Computed values

| Formula | Symmetry | System | Functional | Remark | Result | experimental value |
|---|---|---|---|---|---|---|
| VMn₃Se₆ | R-3, rhombohedral | +1.6% biaxial strain in (0001), no Poisson relaxation | r²SCAN | - | avg. NN distance rNN 2.574 Å; minimum first-shell distance around Se 2.567 Å; d_max from Se to its first coordination shell 2.639 Å | - |
| MgScPt4Ga2 | Amm2 | - | r²SCAN | - | average DOS within approximately ±0.2 eV of the Fermi level 0.322 states/eV per atom | - |
| TaCo | P4/mmm, tetragonal | - | HSE06 | doubtful: a missing or small moment may come from starting with too little spin, or none | formation enthalpy 0.23 eV atom⁻¹ | - |
| PuGa | R-3m, rhombohedral | - | LDA | not the ground state; doubtful: it relaxed to a cell whose proportions differ from the given one's by over 8% | net magnetic moment μ 0.38 Bohr magnetons per atom | - |
| Ag₃Zn₂F₇ | I4/mmm, tetragonal | 8 GPa | r²SCAN | - | a-axis length 3.893 Å; unit-cell parameter c 19.44 Å; theoretical density 6.618 g/cm3; avg. NN distance rNN 2.059 Å; minimum first-shell distance around Ag 2.203 Å; d_max from Ag to its first coordination shell 2.753 Å | - |
| C₁₄H₄Se₁₂ | P-1, triclinic | - | r²SCAN | - | calculated band-gap energy 0.96 eV | - |
| V₂RhCo | P4/mmm, tetragonal | - | HSE06 | - | calculated band-gap energy 0.00 eV | - |
| GdBi₂O₄Cl | P4/mmm, tetragonal | (001) biaxial strain, ε = -2% | MACE-MPA-0 (machine-learned potential) | - | total energy per atom referenced to zero strain 9.562 meV/atom; mean biaxial stress (tension positive) -4.440 GPa | - |
| LaLi₃Al₂ | P6/mmm, hexagonal | ε_[11-20] = +1%, uniaxial | HSE06 | - | calculated band-gap energy 0.00 eV | - |
| HgSe | R3m | - | r²SCAN | - | theoretical density 7.811 g/cm3; avg. NN distance rNN 2.681 Å; a-axis length 4.379 Å; unit-cell parameter c 32.21 Å; average of the 4 shortest interatomic distances from the Hg site 2.682 Å | HgSe (sphalerite, F-43m): density = 8.239 g/cm³ (298 K, X-ray density) |
| CdMg₃S₃Te | R3m, rhombohedral | - | r²SCAN | - | calculated band-gap energy 2.10 eV | - |
| ScSb₃Se₆ | R-3m, rhombohedral | - | rev-vdW-DF2 | - | total energy with respect to the R3m configuration with 17% unlike-atom pairs 3.418 meV/atom | - |